According to r2SCAN+rVV10, bare Ag(111) following oxygen adsorption, 13.9 × 10¹⁴ cm⁻² O added (0.86 nm^2 surface supercell) (remark: a rebuilt layer, which a real surface needn't reach) has a mean net atomic charge (Bader) before modification, surface Ag that gains 1 added O neighbours of 0.00 e, a mean atoms-in-molecules (AIM) Bader charge after the modification for surface Ag having 1 added O in its coordination shell of 0.18 e, a mean Ag–Ag back-bond length before modification, for back bonds that stay intact, surface Ag bonded to 1 of the added O of 2.880 angstrom and a ⟨d(Ag–Ag)⟩ of the intact back bonds after modification for surface Ag bonded to 1 of the added O atoms of 2.902 angstrom.